Q: What does TASK give for near-interface oxygen vacancy in a-SiO2/a-InGaZnO4, structural model 2 (a-SiO2 side, 2.9 Å from interface 1, site with 2 Si nearest neighbors) (remark: one site in one model; shallow levels aren't counted; includes a wider rearrangement of the stack; the carrier is trapped on other atoms nearby)?
A: The equilibrium trap charge state with E_F at E_v of a-InGaZnO4 is 2 e and the thermodynamically stable charge state for E_F at the a-InGaZnO4 CBM is 0.00 e.